Simulation summary

r²SCAN+rVV10 gives the reaction SbH3(g) → SbH2* + H* (dissociative adsorption) at two bonded surface atoms (bare Ge and bare Ge) on hydrogen-passivated germanium (110) surface outside the reaction site (surface cell area 1.36 nm²) a Sb-Ge internuclear distance across the new bond in the optimized product structure of 2.66 angstrom and a H-Ge internuclear distance across the new bond in the optimized product structure of 1.54 angstrom.
r²SCAN+rVV10 gives the reaction SbH3(g) → SbH2* + H* (dissociative adsorption) at the two atoms of one dimer (bare Ge and bare Ge) on 2×1-reconstructed clean Si(001) (surface cell area 2.36 nm²) a Sb-Ge internuclear distance across the new bond in the optimized product structure of 2.64 angstrom and a H-Ge internuclear distance across the new bond in the optimized product structure of 1.54 angstrom.